Computed values

According to GLLB-SC, a 2D sheet of InBr3 (indium(III) bromide) (remark: doubtful) has a hole effective mass (harmonic mean over directions) of 1.056 m_e.
At the vdW-DF level, rhombohedral YAl3O6 [R-3, no. 148] shows a hole effective mass (harmonic mean over directions) of 1.408 m_e.